At the TASK on r2SCAN geometries level, In2O3 (Ia-3) with Br on 2.08% of the O sites (9.5×10²⁰ cm⁻³) (periodic array of neutral dopants, at the undoped r2SCAN lattice, no spin-orbit coupling) (remark: not checked against measurements) shows a number of conduction electrons per impurity atom of 1.

According to TASK on r2SCAN geometries, Si3Ge in the P-4m2 structure with 0.521% substitution of Si by Bi (1.9×10²⁰ cm⁻³) (ordered alloy, periodic neutral dopants, site beside 2 Si and 2 Ge, undoped r2SCAN lattice, site symmetry mm2, no SOC) (remark: not checked against measurements; another form is close in energy, and other methods may prefer it) has a number of conduction electrons per impurity atom of 1.

According to LAK on r2SCAN geometries, GaSb (F-43m) with Te replacing 1.56% of the Sb atoms (2.7×10²⁰ cm⁻³) (ordered doping with neutral centers, lattice parameters constrained to undoped r2SCAN+rVV10 values, excluding spin-orbit coupling) (remark: not checked against measurements) has a number of conduction electrons per impurity atom of 1.

According to r2SCAN meta-GGA, MgZnO2 (Pmc21) with Al on 3.12% of the Zn sites (6.6×10²⁰ cm⁻³) (ordered alloy, periodic array of neutral dopants, at the undoped r2SCAN lattice, no spin-orbit coupling) (remark: not checked against measurements) has a number of conduction electrons per impurity atom of 1.